{"compound": "RuPtCu2Al2", "space_group": "Fmm2, orthorhombic", "method": "PET-OMat-S (machine-learned potential)", "lowest optical-branch frequency at the BZ center (negative for an imaginary mode) [cm-1]": -118.3}
{"compound": "TiTaCo5Pt", "space_group": "Pmm2, orthorhombic", "method": "HSE06", "lowest optical-branch frequency at the BZ center (negative for an imaginary mode) [cm-1]": 124.4}